First-principles data

Formula & Symmetry & System & Theory & Distance between the Ga-As neighbours that the load stretches most (at 0% tensile strain) [Å] & Distance between the Ga-As neighbours that the load stretches most (at 1% tensile strain) [Å] & Distance between the Ga-As neighbours that the load stretches most (at 2.5% tensile strain) [Å] & Distance between the Ga-As neighbours that the load stretches most (at 5% tensile strain) [Å] & Distance between the Ga-As neighbours that the load stretches most (at 7.5% tensile strain) [Å] & Distance between the Ga-As neighbours that the load stretches most (at 10% tensile strain) [Å] \\
\hline
GaAs & F-43m & under a constant hydrostatic pressure of 4 GPa, in tension along [100], other stresses relaxed, stress and strain counted from the hydrostatic state & r²SCAN & 2.415 & 2.418 & 2.423 & 2.432 & 2.443 & 2.455 \\